Simulation summary

We ran DFT-r2SCAN on the Y-Cu-Au compound Y3CuAu3 (space group No. 44) and found that its Y-4d N(E_F) per eV per Y atom is 0.90, its Cu-3d N(E_F) per eV per Cu atom is 0.058 and its Au-5d N(E_F) per eV per Au atom is 0.046. We ran r2SCAN+rVV10 on CaLa2Y3Te6 (calcium lanthanum yttrium telluride) (space group No. 12) and found that its avg. Bader charge (Ca) is 1.43 e, its avg. Bader charge (La) is 1.42 e, its avg. Bader charge (Y) is 1.68 e and its avg. Bader charge (Te) is -1.55 e. We ran DFT-r2SCAN on NbCoNiB2 (space group I-4m2) and found that its plasma energy is 5.36 eV, its RMS Fermi velocity is 5.06 ×10⁵ m/s, its resistivity–mean free path product (ρλ) is 8.97 ×10⁻¹⁶ Ω m², its smallest intraband plasma frequency is 4.49 eV, its maximum plasma frequency is 6.78 eV and its resistivity–mean free path product along the best axis is 5.83 ×10⁻¹⁶ Ω m². When the Zr-Pd-Pt compound ZrPdPt (space group No. 63) is calculated with DFT-r2SCAN, the shortest Pd–Pd bond length is 2.72 Å and the minimum zirconium–platinum bond distance d_min is 2.72 Å. We ran DFT-r2SCAN on the Ba-Pd-Ag-In compound BaPdAg2In4 (space group No. 166) and found that its minimum silver–indium bond distance d_min is 2.82 Å, its minimum palladium–indium bond distance d_min is 2.88 Å and its minimum barium–indium bond distance d_min is 3.56 Å. We ran DFT-r2SCAN on Mg2Pt5ZnB2 (magnesium platinum zinc boride) (space group No. 127) and found that its ε_2 at 3 eV excluding the intraband (Drude) term is 12 and its ε_2 at 5 eV excluding the intraband (Drude) term is 6.5. We ran DFT-r2SCAN on Mg3Ta6O11 (space group P-3m1) and found that its m*_DOS (electrons) is 3.3 m_e, its 300 K effective density of conduction-band states N_C is 1.5e+20 cm⁻³, its energy separation to the next conduction band is 1.49 eV, its hole effective mass m_h* is 2.2 m_e, its hole density-of-states effective mass is 3.2 m_e and its valence band effective density of states N_v at 300 K is 1.4e+20 cm⁻³. When NaBaSb (sodium barium antimonide) (space group No. 189) is calculated with r2SCAN+rVV10, the volume is 34.9 Å³/atom.